Calculated properties

[r2SCAN] rhombohedral La2MgHfO6 (space group #148): mass per unit volume = 7.33 g/cm3
[r2SCAN] cubic Ti3AuN (space group #221): mass per unit volume = 8.44 g/cm3
[r2SCAN] tetragonal SmAsSe (space group #129): mass per unit volume = 7.22 g/cm3
[r2SCAN] trigonal Pd3Au2Bi (space group #164): mass per unit volume = 14.6 g/cm3
[r2SCAN] monoclinic SrGeRuO5 (space group #15): mass per unit volume = 5.52 g/cm3
[r2SCAN] tetragonal Ni2Pd9Ag (space group #123): mass per unit volume = 11.2 g/cm3
[r2SCAN] triclinic Ag9GaS6 (space group #1): mass per unit volume = 6.49 g/cm3
[r2SCAN] trigonal AgNb(AsO4)2 (space group #164): mass per unit volume = 4.76 g/cm3